Crystal	Space group	Case	Method	Remark	Result
AlAuTe	C2/m	electrons	HSE06+SOC	-	Seebeck coefficient at 900 K (doping 1e+18 per cm³) -16 μV/K; Seebeck coefficient at 900 K (doping 1e+19 per cm³) -17 μV/K; Seebeck coefficient at 900 K (doping 1e+20 per cm³) -28 μV/K; Seebeck coefficient at 900 K (doping 1e+21 per cm³) -68 μV/K
Li2O2	C2/m	electrons	HSE06+SOC	-	Seebeck coefficient at 900 K (doping 1e+18 per cm³) -707 μV/K; Seebeck coefficient at 900 K (doping 1e+19 per cm³) -509 μV/K; Seebeck coefficient at 900 K (doping 1e+20 per cm³) -312 μV/K; Seebeck coefficient at 900 K (doping 1e+21 per cm³) -131 μV/K
PtK2As2	Cmcm	holes	r2SCAN+SOC	The undoped crystal's own electrons and holes change the coefficient by 10 μV/K or more up to 10¹⁸ per cm³ at 300 K, up to 10²⁰ at 600 K and up to 10²⁰ at 900 K, and the second set's often at heavier doping and lower temperature too. Those values hang on the gap, and on giving electrons and holes the same relaxation time. r2SCAN usually makes a gap too narrow. HSE06 gives these bands a gap of 0.86 eV	Seebeck coefficient at 900 K (doping 1e+18 per cm³) 26 μV/K; Seebeck coefficient at 900 K (doping 1e+19 per cm³) 43 μV/K; Seebeck coefficient at 900 K (doping 1e+20 per cm³) 156 μV/K; Seebeck coefficient at 900 K (doping 1e+21 per cm³) 71 μV/K
RbH5P2O8	C2/c	holes	r2SCAN+SOC	The holes are so heavy that they may hop rather than move in bands, which the calculation assumes	Seebeck coefficient at 900 K (doping 1e+18 per cm³) 894 μV/K; Seebeck coefficient at 900 K (doping 1e+19 per cm³) 696 μV/K; Seebeck coefficient at 900 K (doping 1e+20 per cm³) 498 μV/K; Seebeck coefficient at 900 K (doping 1e+21 per cm³) 299 μV/K
AuKSe	Cmcm	holes	HSE06+SOC	-	Seebeck coefficient at 900 K (doping 1e+18 per cm³) 707 μV/K; Seebeck coefficient at 900 K (doping 1e+19 per cm³) 509 μV/K; Seebeck coefficient at 900 K (doping 1e+20 per cm³) 317 μV/K; Seebeck coefficient at 900 K (doping 1e+21 per cm³) 155 μV/K
C6H4N10S2Zn	C2/c	electrons	HSE06+SOC	-	Seebeck coefficient at 900 K (doping 1e+18 per cm³) -718 μV/K; Seebeck coefficient at 900 K (doping 1e+19 per cm³) -520 μV/K; Seebeck coefficient at 900 K (doping 1e+20 per cm³) -321 μV/K; Seebeck coefficient at 900 K (doping 1e+21 per cm³) -120 μV/K
GaBiS3	Ama2	electrons	r2SCAN+SOC	-	Seebeck coefficient at 900 K (doping 1e+18 per cm³) -624 μV/K; Seebeck coefficient at 900 K (doping 1e+19 per cm³) -428 μV/K; Seebeck coefficient at 900 K (doping 1e+20 per cm³) -245 μV/K; Seebeck coefficient at 900 K (doping 1e+21 per cm³) -109 μV/K
CuLaBaSeS2	Cmcm	electrons	r2SCAN+SOC	-	Seebeck coefficient at 900 K (doping 1e+18 per cm³) -600 μV/K; Seebeck coefficient at 900 K (doping 1e+19 per cm³) -402 μV/K; Seebeck coefficient at 900 K (doping 1e+20 per cm³) -211 μV/K; Seebeck coefficient at 900 K (doping 1e+21 per cm³) -64 μV/K
AgZn3InS5	P1	electrons	HSE06+SOC	-	Seebeck coefficient at 900 K (doping 1e+18 per cm³) -435 μV/K; Seebeck coefficient at 900 K (doping 1e+19 per cm³) -243 μV/K; Seebeck coefficient at 900 K (doping 1e+20 per cm³) -90 μV/K
InGaF4	C2/c	holes	r2SCAN+SOC	-	Seebeck coefficient at 900 K (doping 1e+18 per cm³) 680 μV/K; Seebeck coefficient at 900 K (doping 1e+19 per cm³) 482 μV/K; Seebeck coefficient at 900 K (doping 1e+20 per cm³) 285 μV/K; Seebeck coefficient at 900 K (doping 1e+21 per cm³) 99 μV/K
In4CdSb4Se	R3m	electrons	HSE06+SOC	-	Seebeck coefficient at 900 K (doping 1e+18 per cm³) -103 μV/K; Seebeck coefficient at 900 K (doping 1e+19 per cm³) -110 μV/K
Lu2(CN2)3	R-3c	electrons	r2SCAN+SOC	-	Seebeck coefficient at 900 K (doping 1e+18 per cm³) -817 μV/K; Seebeck coefficient at 900 K (doping 1e+19 per cm³) -618 μV/K; Seebeck coefficient at 900 K (doping 1e+20 per cm³) -420 μV/K; Seebeck coefficient at 900 K (doping 1e+21 per cm³) -224 μV/K